First-principles data

1. Rh₂Ru₄Ta₃B₆ (space group P1): GGA-PBE mass density 11.82 g/cm³, E_compound − E_competing phases 0 meV atom⁻¹, cohesion energy 7.23 eV atom⁻¹, DOS at the Fermi level 0.54 per eV per atom
2. CuLi₂Ge (space group Fm-3m): r²SCAN magnetic moment per atom 0.0 μ_B/atom
3. LiBF₄ (space group P6₃): r2SCAN+rVV10 (remark: without LO-TO splitting) maximum zone-center phonon frequency (no LO-TO splitting) 1155 cm-1
4. Ba₄Li₃Ge₃As₂ (space group Pmm2): r²SCAN mass density 4.69 g/cm³, E_compound − E_competing phases 68 meV atom⁻¹, cohesion energy 3.38 eV atom⁻¹, DOS at the Fermi level 0.23 per eV per atom
5. CaSiP (space group P-6m2): GGA-PBE mass density 2.66 g/cm³, E_compound − E_competing phases 376 meV atom⁻¹, cohesion energy 3.74 eV atom⁻¹, DOS at the Fermi level 0.57 per eV per atom
6. ZrGe (space group Fm-3m): r2SCAN+rVV10, Reuss's bound at 300 K r2SCAN Reuss-averaged bulk modulus at 300 K 115 GPa
7. AlBe₂B₂ (space group P-3m1): r²SCAN volume per atom 9 A^3/atom
8. Ti₂MgNH (space group R3m): r²SCAN volume per atom 12 A^3/atom
9. NbLi₃O₄ (space group Cmcm): r²SCAN electronic contribution to the dielectric constant 2.94, lowest zone-center optical phonon frequency 83 cm-1, top of the phonon spectrum at Γ with the LO–TO correction applied 868 cm-1
10. BiLiOF₂ (space group P4/nmm): r²SCAN volume per atom 12 A^3/atom
11. PtNa₂I₆ (space group P-31m): r2SCAN+rVV10 volume per atom 38 A^3/atom
12. Y2BiI2 (space group P-3m1): r2SCAN+rVV10 magnetic moment per atom 0.0 μ_B/atom
13. Y₂SiCl₂ (space group P-3m1): r2SCAN's bands fitted to HSE06's (with spin-orbit coupling) signed HSE06+SOC energy gap of the underlying bands (negative = overlap) 0.28 eV
14. La2Rh2Au (space group Cmmm): linear response in r2SCAN r2SCAN electron-phonon coupling strength 0.66
15. MgBi₂I₂ (space group R-3m): r2SCAN+rVV10 ΔEf -0.7 eV atom⁻¹
16. K3NaNi2Se4 (space group Pmm2): r2SCAN+rVV10 ΔEf -0.9 eV atom⁻¹